DFT results

| crystal | case | functional | remark | zirconium-91 principal hyperfine coupling (smallest in magnitude) [MHz] | A(⁹¹Zr) principal value (middle in magnitude) [MHz] | zirconium-91 principal hyperfine coupling (largest in magnitude) [MHz] |
|---|---|---|---|---|---|---|
| monoclinic ZrO2 | chlorine–nitrogen complex (Cl_O–N_O), charge -1, spin 1/2, on the O site with 4 Zr at a mean 2.21 Å and the O site with 3 Zr at a mean 2.09 Å, about C1 symmetry, nucleus: Zr with 7 O at 2.06 to 2.28 Å, 3.11 Å from the atom with the most spin | HSE06 hybrid DFT | hardly checked against measurements for such a metal; much of the isotropic part may be the PAW potential's error; the isotropic part is numerically unsure by about 3 MHz; the orbital term is left out, and may be large; the isotropic part lacks core polarization | 18.5 | 35.3 | 42.6 |